compound & symmetry & functional & result \\
\hline
cubic NaBa$_{2}$AmO$_{6}$ & Fm$\bar{3}$m & r2SCAN shifted to the HSE06 gap with spin–orbit coupling & direct-transition absorption onset at α = 10 × 10⁴ cm⁻¹ 4.63 eV; direct optical absorption coefficient α at λ = 589 nm 0.00 per μm; limiting efficiency of a 0.5-micrometre-thick solar cell based on the direct absorption spectrum 0.1 % \\
cubic K$_{2}$ScGaF$_{6}$ & Fm$\bar{3}$m & r2SCAN shifted to the HSE06 gap & direct-transition absorption onset at α = 10 × 10⁴ cm⁻¹ 5.30 eV; direct optical absorption coefficient α at λ = 589 nm 0.00 per μm; limiting efficiency of a 0.5-micrometre-thick solar cell based on the direct absorption spectrum 0.0 % \\
cubic Cs$_{2}$TlWCl$_{6}$ & Fm$\bar{3}$m & r2SCAN+U+rVV10 shifted to the HSE06 gap & direct-transition absorption onset at α = 10 × 10⁴ cm⁻¹ 3.93 eV; direct optical absorption coefficient α at λ = 589 nm 0.00 per μm; limiting efficiency of a 0.5-micrometre-thick solar cell based on the direct absorption spectrum 1.8 % \\
cubic SiO$_{2}$ & I$\bar{4}$3m & r2SCAN shifted to the HSE06 gap & direct-transition absorption onset at α = 10 × 10⁴ cm⁻¹ 9.56 eV; direct optical absorption coefficient α at λ = 589 nm 0.00 per μm; limiting efficiency of a 0.5-micrometre-thick solar cell based on the direct absorption spectrum 0.0 % \\
Fr2ReCl6 & Fm-3m & r2SCAN+rVV10 shifted to the HSE06 gap & direct-transition absorption onset at α = 10 × 10⁴ cm⁻¹ 3.33 eV; direct optical absorption coefficient α at λ = 589 nm 0.00 per μm; limiting efficiency of a 0.5-micrometre-thick solar cell based on the direct absorption spectrum 1.4 % \\
cubic FrCaH$_{3}$ & Pm$\bar{3}$m & r2SCAN shifted to the HSE06 gap & direct-transition absorption onset at α = 10 × 10⁴ cm⁻¹ 4.48 eV; direct optical absorption coefficient α at λ = 589 nm 0.00 per μm; limiting efficiency of a 0.5-micrometre-thick solar cell based on the direct absorption spectrum 0.0 % \\
Fr6BaCl8 & Fm-3m & r2SCAN+rVV10 shifted to the HSE06 gap & direct-transition absorption onset at α = 10 × 10⁴ cm⁻¹ 6.77 eV; direct optical absorption coefficient α at λ = 589 nm 0.00 per μm; limiting efficiency of a 0.5-micrometre-thick solar cell based on the direct absorption spectrum 0.0 % \\
orthorhombic RbPo & Pbam & r2SCAN shifted to the HSE06 gap with spin–orbit coupling & direct-transition absorption onset at α = 10 × 10⁴ cm⁻¹ 1.43 eV; limiting efficiency of a 0.5-micrometre-thick solar cell based on the direct absorption spectrum 25.3 % \\
cubic Fr$_{2}$TlLuF$_{6}$ & Fm$\bar{3}$m & r2SCAN shifted to the HSE06 gap with spin–orbit coupling & direct-transition absorption onset at α = 10 × 10⁴ cm⁻¹ 5.82 eV; direct optical absorption coefficient α at λ = 589 nm 0.00 per μm; limiting efficiency of a 0.5-micrometre-thick solar cell based on the direct absorption spectrum 0.0 % \\
cubic BaPuF$_{6}$ & Fm$\bar{3}$m & r2SCAN shifted to the HSE06 gap & direct-transition absorption onset at α = 10 × 10⁴ cm⁻¹ 7.75 eV; direct optical absorption coefficient α at λ = 589 nm 0.00 per μm; limiting efficiency of a 0.5-micrometre-thick solar cell based on the direct absorption spectrum 0.0 % \\
Na3SbS4 & I-43m & r2SCAN shifted to the HSE06 gap & direct-transition absorption onset at α = 10 × 10⁴ cm⁻¹ 3.76 eV; direct optical absorption coefficient α at λ = 589 nm 0.00 per μm; limiting efficiency of a 0.5-micrometre-thick solar cell based on the direct absorption spectrum 1.1 % \\
monoclinic Sr$_{3}$Ir$_{2}$O$_{7}$ & P2/c & r2SCAN shifted to the HSE06 gap & direct-transition absorption onset at α = 10 × 10⁴ cm⁻¹ 1.48 eV; direct optical absorption coefficient α at λ = 589 nm 54 per μm; limiting efficiency of a 0.5-micrometre-thick solar cell based on the direct absorption spectrum 30.7 % \\